DFT results

According to r²SCAN, Ba$_3$Sr$_3$Au$_4$ [Amm2, no. 38] has a second-order elastic constant C$_{11}$ of 42.9 GPa, a second-order elastic constant C$_{12}$ of 25.4 GPa, a second-order elastic constant C$_{13}$ of 23.7 GPa, a second-order elastic constant C$_{22}$ of 43.3 GPa, a second-order elastic constant C$_{23}$ of 18.3 GPa and a second-order elastic constant C$_{33}$ of 40.1 GPa.

At the r2SCAN+rVV10 level, La4Sb3Te [P2/c] shows a lanthanum 5d density of states at the Fermi energy per eV per lanthanum atom of 0.45, a lanthanum 4f density of states at the Fermi energy per eV per lanthanum atom of 0.066, an antimony 5s density of states at the Fermi energy per eV per antimony atom of 0.001, an antimony 5p density of states at the Fermi energy per eV per antimony atom of 0.071, a tellurium 5s density of states at the Fermi energy per eV per tellurium atom of 0.002 and a tellurium 5p density of states at the Fermi energy per eV per tellurium atom of 0.047.

According to r2SCAN+U, Ba$_2$MnTeO$_6$ [Fm$\bar{3}$m, no. 225] has an electron DOS mass m$_{de}$ of 0.36 m_0, an effective density of states for electrons at T = 300 K of 5.3e+18 cm⁻³, a gap to the next-higher conduction band in the same spin channel of 1.84 eV, a m$_h$ of 0.85 m_0, a m$_h$* (DOS) of 2.0 m_0 and an effective density of states for holes at T = 300 K of 7.1e+19 cm⁻³.

At the r2SCAN+rVV10 level, ScHf$_2$Te$_4$ [C2/m, no. 12] shows an electronic DOS at the Fermi energy of 0.43 per eV per atom.

At the r2SCAN shifted to the HSE06 gap level, Cs$_2$PtC$_2$ [P$\bar{3}$m1, no. 164] shows an ordinary-ray index of refraction at a wavelength of 589 nm of 2.21 and a refractive index at 589 nm for light polarized along c of 6.74.

At the r2SCAN shifted to the HSE06 gap level, dipotassium hydrogen cyanurate (K$_2$C$_3$O$_3$N$_3$H) [Cmcm, no. 63] shows a refractive index n (λ → ∞) of 1.68, a high-frequency dielectric constant of 2.82, a real part of the complex refractive index at 589 nm of 1.70, a long-wavelength birefringence of 0.318, a birefringence value (Δn) at λ = 589 nm of 0.345 and a V$_d$ of 38.

At the r2SCAN+rVV10 level, Cs$_2$PuSe$_2$Cl$_2$ [I4/mmm, no. 139] shows a plutonium site moment of 4.16 Bohr magnetons and a selenium site moment of -0.16 Bohr magnetons.

At the r²SCAN level, NaTcO(PO$_4$) [C2/c, no. 15] shows a P–O nearest-neighbor distance of 1.54 Å, a Tc–O nearest-neighbor distance of 1.90 Å and a Na–O nearest-neighbor distance of 2.23 Å.

According to r2SCAN+rVV10, MgSn$_2$Se$_4$ [C2/m, no. 12] has an electron DOS mass m$_{de}$ of 0.41 m_0, an effective density of states for electrons at T = 300 K of 6.7e+18 cm⁻³, an energy separation between the two lowest conduction bands of 1.63 eV, a m$_h$ of 0.55 m_0, a m$_h$* (DOS) of 1.5 m_0 and an effective density of states for holes at T = 300 K of 4.7e+19 cm⁻³.

At the r2SCAN+U level, usovite-type Ba$_2$CaCuFe$_2$F$_{14}$ shows a bandgap pressure coefficient α$_P$ of -68.9 meV/GPa, a calculated hydrostatic deformation potential of the gap (dE_g/dlnV) of 3.93 eV, a calculated logarithmic volume derivative of the minimum direct bandgap of 3.93 eV, a d(log moment)/d(log volume) of 0.01 and an inverse volume compressibility of 57.1 GPa.

At the r²SCAN level, K$_6$BrF$_5$ [C2/m, no. 12] shows an electron DOS mass m$_{de}$ of 0.52 m_0, an effective density of states for electrons at T = 300 K of 9.4e+18 cm⁻³, an energy separation between the two lowest conduction bands of 2.46 eV, a m$_h$ of 12 m_0, a m$_h$* (DOS) of 9.9 m_0 and an effective density of states for holes at T = 300 K of 7.8e+20 cm⁻³.

At the r²SCAN level, CaScAu2Ga2 [P-3m1] shows a modulus of the scandium nuclear quadrupole coupling e²Qq/h of 5.72 MHz, a position of the highest-frequency peak in the scandium NQR spectrum of 1.23 MHz, a main component V$_{zz}$ of the EFG tensor at Ga of 13.1 ×10²¹ V/m², an EFG asymmetry parameter η at the Ga site of 0.00, a modulus of the gallium nuclear quadrupole coupling e²Qq/h of 54.0 MHz and a position of the highest-frequency peak in the gallium NQR spectrum of 27.0 MHz.

According to r2SCAN shifted to the HSE06 gap, K$_3$UO$_2$F$_5$ [I4$_1$/a, no. 88] has a direct absorption onset at α = 1 μm⁻¹ of 6.02 eV, a calculated onset–gap separation (E$_{onset}$ − E$_{gap}$) of 0.85 eV, a direct absorption onset at α = 10 μm⁻¹ of 6.16 eV, an α at 589 nm (direct transitions only) of 0.00 per μm and an ideal solar conversion efficiency of a 0.5 micron thick PV cell without phonon-assisted absorption of 0.0 %.

At the r²SCAN level, Ca$_2$LaGa$_4$ [Immm, no. 71] shows an interband imaginary permittivity ε″ at 3 eV of 9.8 and an interband imaginary permittivity ε″ at 5 eV of 7.8.

At the r²SCAN level, TiTa5Nb2 [I4/mmm] shows a plasma frequency of 7.21 eV, a root-mean-square Fermi velocity of 5.10 ×10⁵ m/s, a ρ$_0$ × λ of 5.17 ×10⁻¹⁶ Ω m², a lowest Drude plasma frequency of 7.14 eV, a plasma frequency along the direction where it is highest of 7.34 eV and a product of resistivity and electron mean free path along the most favourable axis of 4.97 ×10⁻¹⁶ Ω m².

At the r²SCAN level, Ca$_3$Pd$_2$Ga$_9$ [Immm, no. 71] (remark: metallic, and in good metals electrons carry most of the heat) shows a K/G of 1.44, a longitudinal wave velocity of 4.90 km/s, a shear sound velocity of 2.94 km/s, a Debye-averaged speed of sound of 3.25 km/s, a T$_{Debye}$ of 367 K and a κ$_{min}$ of 0.86 W m⁻¹ K⁻¹.

According to HSE, C$_{10}$H$_{10}$ClN$_3$O$_2$S [P$\bar{1}$, no. 2] has a calculated smallest direct band-gap energy E$_g$,dir of 2.70 eV and a calculated E$_g$ (with SOC) of 2.70 eV.

At the r²SCAN level, Ca$_3$Pd$_2$Sn$_4$ [C2/m, no. 12] shows a main component V$_{zz}$ of the EFG tensor at Pd of 4.61 ×10²¹ V/m², an EFG asymmetry parameter η at the Pd site of 0.00, a modulus of the palladium nuclear quadrupole coupling e²Qq/h of 73.5 MHz and a position of the highest-frequency peak in the palladium NQR spectrum of 22.0 MHz.

At the r2SCAN+rVV10 level, Ba$_2$YGeS$_5$ [Cmc2$_1$, no. 36] shows a second-order elastic constant C$_{44}$ of 18.8 GPa, a second-order elastic constant C$_{55}$ of 33.5 GPa and a second-order elastic constant C$_{66}$ of 30.6 GPa.

According to r²SCAN, Ca$_3$Ag$_4$Sn$_7$ [C2/m, no. 12] has a volume of 24.9 A^3/atom.

According to r²SCAN, Rh2FeGa [P4/mmm] has a magnetization M of 1.12 μB per atom.

At the r2SCAN+U level, KBa$_2$Cr$_2$F$_{11}$ [I4/mmm, no. 139] shows a m$_h$ (∥ ab) of 23 m_0.

At the r²SCAN level, Ni$_2$SiP [P2$_1$/c, no. 14] shows an ε$_1$ at 633 nm of -0.18 and an absorptive part ε$_2$ of the complex permittivity for 633 nm light of 14.

At the r2SCAN+rVV10 level, TaSb [P4/nmm, no. 129] shows a tantalum 5d density of states at the Fermi energy per eV per tantalum atom of 0.38, an antimony 5s density of states at the Fermi energy per eV per antimony atom of 0.019 and an antimony 5p density of states at the Fermi energy per eV per antimony atom of 0.072.